Calculated properties

Formula  Space group  Theory  Result  observed
bixbyite Sc₂O₃  -  r²SCAN, of the electrons alone, at long wavelengths  optical anisotropy Δn 0.000; refractive index 2.064  refractive index 1.9943 (cubic, at 589 nm)
Heusler ScCu2In  Fm-3m  r²SCAN+rVV10  net spin moment 0.0 Bohr magnetons per atom  -